Crystal, Case, Theory, Remark, Sole stable charge state within the GaN band gap [e]
S-decorated V_N near the interface between Si3N4 and the polar GaN surfaces, "1.2 Å into the amorphous Si3N4 from interface 1, the Ga face, (0001), of GaN against Si3N4", r2SCAN, one site in one model; shallow levels aren't counted, 1
O interstitial defect near the SiO2–GaN(1-100) interface, "0.5 Å into the amorphous SiO2 from interface 1, bonded to 2 Si at charge 0", HISS, one site in one model; shallow levels aren't counted; the defect moves or rebonds away from this site, 0.00